| formula | space group | functional | remark | lowest optical phonon at the zone centre (negative if imaginary) [cm⁻¹] |
|---|---|---|---|---|
| rhombohedral La2CuSi | R3m | PET-OMAD-S (machine-learned potential) | doubtful: it relaxed to a cell whose proportions differ from the given one's by over 8% | 93.43 |
| monoclinic MnGeS4 | C2/m | LDA | doubtful: it relaxed to a cell whose proportions differ from the given one's by over 8% | 116.8 |
| rhombohedral Bi2S2Se | R-3m | MACE-MPA-0+D3(BJ) (machine-learned potential) | - | 44.42 |
| Cd4HgSTe4 | R3m | PET-OMAD-S (machine-learned potential) | - | 17.58 |
| Pd3NiZn2 | Cmmm | PET-OMat-S (machine-learned potential) | - | 34.39 |
| Co4Pd3 | Immm | PET-OMat-S (machine-learned potential) | - | 77.52 |
| In5P2As3 | I-4m2 | PBEsol | - | 43.20 |
| orthorhombic cobalt phosphosulfide | Pca21 | r2SCAN | - | 206.6 |